We ran SCAN+rVV10 on MgAl2SnO6 (P-3m1) (at 3 GPa) and found that its lowest photon energy hν with α ≥ 10 μm⁻¹ is 5.465 eV, its reflectance R at λ = 589 nm is 9.065 %, its optical constant n at 589 nm is 1.852, its k (589 nm) is 0.112, its optical constant n at 193 nm is 1.989 and its k (193 nm) is 0.318.
We ran DD-r2SCANH on K2Li4SbAs (Pmm2) (+2.25% biaxial (001) strain at constant perpendicular cell length) and found that its lowest photon energy hν with α ≥ 10 μm⁻¹ is 2.979 eV, its reflectance R at λ = 589 nm is 20.22 %, its optical constant n at 589 nm is 2.633, its k (589 nm) is 0.044, its optical constant n at 193 nm is 0.966 and its k (193 nm) is 1.774.
We ran HSE06 on Y2ZnSnO6 (C2/m) and found that its lowest photon energy hν with α ≥ 10 μm⁻¹ is 5.942 eV, its reflectance R at λ = 589 nm is 10.68 %, its optical constant n at 589 nm is 1.971, its k (589 nm) is 0.000, its optical constant n at 193 nm is 2.528 and its k (193 nm) is 0.266.
In the lab, Bi4Ti3O12 (phase not stated) at ambient pressure shows a refractive index of 2.6725 (at 589 nm). We ran r²SCAN on tetragonal Bi4Ti3O12 (at 2.5 GPa) and found that its lowest photon energy hν with α ≥ 10 μm⁻¹ is 3.582 eV, its reflectance R at λ = 589 nm is 22.41 %, its optical constant n at 589 nm is 2.798, its k (589 nm) is 0.000, its optical constant n at 193 nm is 2.570 and its k (193 nm) is 1.895.
We ran HSE06 on BiMoN3 (Ama2) and found that its lowest photon energy hν with α ≥ 10 μm⁻¹ is 2.062 eV, its reflectance R at λ = 589 nm is 39.89 %, its optical constant n at 589 nm is 4.324, its k (589 nm) is 0.656, its optical constant n at 193 nm is 2.103 and its k (193 nm) is 1.947.
We ran WC on CaHF (P4222) and found that its lowest photon energy hν with α ≥ 10 μm⁻¹ is 3.689 eV, its reflectance R at λ = 589 nm is 8.728 %, its optical constant n at 589 nm is 1.839, its k (589 nm) is 0.000, its optical constant n at 193 nm is 1.668 and its k (193 nm) is 1.051.
When PbGe2Si5 (Pmm2) (at 2 GPa) is calculated with B1WC, the lowest photon energy hν with α ≥ 10 μm⁻¹ is 2.342 eV, the reflectance R at λ = 589 nm is 38.83 %, the optical constant n at 589 nm is 4.291, the optical constant n at 193 nm is 1.222 and the k (193 nm) is 3.026.
We ran MGGAC on Bi3GaS3Te3 (Pm) and found that its lowest photon energy hν with α ≥ 10 μm⁻¹ is 2.100 eV, its reflectance R at λ = 589 nm is 40.62 %, its optical constant n at 589 nm is 4.461, its k (589 nm) is 0.477, its optical constant n at 193 nm is 1.054 and its k (193 nm) is 1.781.